compound, space group, system, theory, result
gallium aluminum arsenide (Ga₃AlAs₄), "Cm, No. 8", "(001) in-plane biaxial strain of +1%, no out-of-plane cell relaxation", GFN1-xTB (tight binding), "energy relative to the unstrained cell 1.793 meV/atom; mean in-plane stress, positive in tension 1.203 GPa"
strontium zirconium oxide (Sr₂ZrO₄), "Pbam, No. 55", "(010) in-plane biaxial strain of +1%, no out-of-plane cell relaxation", rigid-ion Morse (force field), "energy relative to the unstrained cell 2.373 meV/atom; mean in-plane stress, positive in tension 2.405 GPa"
cesium tantalum niobium oxide (Cs₂TaNbO₆), "Pmm2, No. 25", biaxially strained by -2.4% in the (001) plane, WC, "energy relative to the unstrained cell 11.53 meV/atom; mean in-plane stress, positive in tension -4.420 GPa"
iridium cobalt silicide (IrCo₃Si₄), "R3, No. 146", biaxially strained by -3% in the (0001) plane, GFN1-xTB (tight binding), "energy relative to the unstrained cell 19.55 meV/atom; mean in-plane stress, positive in tension -8.674 GPa"
stannite Cu2CdSnSe4, I-42m, +0.5% biaxial strain in the (001) plane, GGA-PBEsol, energy relative to the unstrained cell 0.105 meV/atom
Al₄P₂AsSb, "Pmm2, No. 25", +3% [001] uniaxial strain, GGA-PBE, "energy relative to the unstrained cell 5.060 meV/atom; uniaxial stress, positive in tension 2.352 GPa"
Mg₇PbSe₆Te₂, "Amm2, No. 38", -2.4% [001] uniaxial strain, PBE+D3(BJ), "energy relative to the unstrained cell 0.978 meV/atom; uniaxial stress, positive in tension -0.363 GPa"
tetragonal PbTiO₃, -, -0.75% [001] uniaxial strain, GGA-PBE, "energy relative to the unstrained cell 0.155 meV/atom; uniaxial stress, positive in tension -0.205 GPa"